Simulation summary

compound & space group & system & method & difference between the highest and lowest coefficients of linear thermal expansion along the lattice axes over 300–1200 K, from molecular dynamics with a universal machine-learning interatomic potential [10⁻⁶/K] \\
\hline
orthorhombic Y$_{2}$GaSi & Amm2, No. 38 & temperature: 1200 & PET-OMat & 5.7 \\